We ran PET-OMat-S (machine-learned potential) on Ta3In (P4/mmm) and found that its V/N is 19.0 Å3/atom.